DFT results

With DFT (PBE), we obtain for the (10-10) face of stumpflite (PtSb) (11.0 Å thick) a surface energy γ of 0.6 J/m2.